Calculated properties

We ran LDA on BiAgMgSr in F-43m, #216 and found that its compression modulus is 47 GPa.

When WTi in Amm2, #38 is calculated with HSEsol, the near-Fermi-level density of states (DOS, window half-width ≈ 0.2 eV) is 0.697 states/eV per atom.

When CuSbAs2 in I-42d is calculated with r2SCAN, the mean atomic volume is 24.2 Å3/atom.

When Ta3Ru in Pm-3n is calculated with PBEsol, the mean atomic volume is 16.6 Å3/atom.